Computed values

## Mg3CdO4 (space group Cmmm)
hybrid DFT (HSE06) results
calculated least direct gap: 4.26 eV
density: 5.01 g/cm³
energy above competing phases: 76 meV/atom

## LaBN2 (space group R-3m, rhombohedral)
DFT (r2SCAN) results
calculated least direct gap: 3.56 eV

## NbS2Cl2 (space group C2/m, monoclinic)
hybrid DFT (HSE06) results
calculated least direct gap: 2.33 eV

## Be2Li2SiTe5 (space group Imm2, orthorhombic)
hybrid DFT (HSE06) results
calculated least direct gap: 1.09 eV

## CaPtO3 (space group Cmcm)
hybrid DFT (HSE06) results
calculated least direct gap: 3.26 eV
density: 8.29 g/cm³
energy above competing phases: 7 meV/atom

## InSiTe3 (space group P-31m, trigonal)
hybrid DFT (HSE06) results
calculated least direct gap: 1.19 eV

## Nd3GdB4O12 (space group Pm, monoclinic)
DFT (r2SCAN) results
remark: 4f levels left out
calculated least direct gap: 4.44 eV

## InTeCl (space group Pnnm, orthorhombic)
hybrid DFT (HSE06) results
calculated least direct gap: 2.45 eV

## MoKSbO6 (space group Ima2, orthorhombic)
hybrid DFT (HSE06) results
calculated least direct gap: 3.94 eV

## Ti4CaBa3O12 (space group Cm, monoclinic)
hybrid DFT (HSE06) results
calculated least direct gap: 3.49 eV

## CaMn5As4 (space group P-3m1)
hybrid DFT (HSE06) results
calculated least direct gap: 1.66 eV

## Cr3AlN4 (space group Pm-3m, cubic)
hybrid DFT (HSE06) results
calculated least direct gap: 2.20 eV